PBE0-D3(BJ) run on gas-phase reaction Si(vinyl)Cl3 → SiHCl3 + C2H2 (remark: not checked against measurements) finished: enthalpy change of the reaction at 298 K = 211.9 kJ/mol, molar reaction entropy Δ_rS_m at 298 K and 1 bar = 139 J/(mol K)